| Formula | Symmetry | Theory | Result |
|---|---|---|---|
| Ba8Nb4O24Ti3 | P3m1 | r²SCAN | r2SCAN gap without the coupling 2.50 eV |
| CuNiSc2 | P4/mmm | r²SCAN | wavelength (dip in reflectance) 570 nm; reflectance (dip in reflectance) 32 % |
| C2ScW | P6_3/mmc | r²SCAN | plasma frequency 4.22 eV; rms Fermi velocity 3.17 ×10⁵ m/s; resistivity times mean free path 9.66 ×10⁻¹⁶ Ω m²; lowest plasma frequency 3.24 eV; highest plasma frequency 4.63 eV; resistivity times mean free path along best axis 7.66 ×10⁻¹⁶ Ω m² |
| GeHfY | I4/mmm | r²SCAN | theoretical band gap 0.00 eV |
| HgC4N2H4Br2 | Imma | r2SCAN+rVV10 | electrons per atom (filled shells, Hg 5d) 10; band centre from the valence band top (filled shells, Hg 5d) -5.61 eV; electrons per atom (filled shells, C 2p) 2.5; band centre from the valence band top (filled shells, C 2p) -5.42 eV; electrons per atom (filled shells, N 2p) 2.9; band centre from the valence band top (filled shells, N 2p) -4.84 eV |
| Bi2CNTi4 | P-3m1 | r²SCAN | colour CIELAB (L*) 78; colour CIELAB (a*) 0.00; colour CIELAB (b*) 5; colour CIELAB (C*) 5 |
| BiTiZr4 | C2/c | r²SCAN | reflectance (450 nm) 51 %; reflectance (550 nm) 55 %; reflectance (633 nm) 57 %; reflectance (650 nm) 57 % |
| BiLuO3 | R3c | HSE | theoretical band gap 4.25 eV |
| AgFe2S3 | P21/c | r²SCAN | elastic constant (C46) -3.6 GPa |
| Pd2Ta | Immm | r²SCAN | permittivity at 633 nm (ε1) 6.7; permittivity at 633 nm (ε2) 18 |
| C14H22N2NiO4S4 | P-1 | HSE | theoretical band gap 2.67 eV |
| Ag2CdCl6Pd | P1 | r2SCAN+rVV10 | electron mass (at 7° from [11−1]) 0.88 m_e; electron mass (at 19° from [1−10]) 1.5 m_e; electron mass (at 26° from [111]) 15 m_e |
| AsBa4I2Sb | P2/m | r2SCAN+rVV10 | nearest neighbours (Ba–As) 3.28 Å; nearest neighbours (Ba–Sb) 3.38 Å; nearest neighbours (Ba–I) 3.66 Å |
| AlMgRhTi | F-43m | r²SCAN | electrons per atom (filled shells, Ti 3d) 3.0; band centre from the valence band top (filled shells, Ti 3d) -1.44 eV; electrons per atom (filled shells, Rh 4d) 8.4; band centre from the valence band top (filled shells, Rh 4d) -2.73 eV; electrons per atom (filled shells, Al 3p) 2.9; band centre from the valence band top (filled shells, Al 3p) -2.60 eV |
| Cl6CrNaSc | C2/c | r2SCAN+U+rVV10 | nearest neighbours (Cr–Cl) 2.41 Å; nearest neighbours (Sc–Cl) 2.43 Å; nearest neighbours (Na–Cl) 2.72 Å |
| CoGa2In | Cmcm | r²SCAN | electrons per atom (filled shells, Co 3d) 8.0; band centre from the Fermi level (filled shells, Co 3d) -1.57 eV; electrons per atom (filled shells, In 5s) 1.1; band centre from the Fermi level (filled shells, In 5s) -5.26 eV; electrons per atom (filled shells, In 5p) 1.8; band centre from the Fermi level (filled shells, In 5p) -4.28 eV |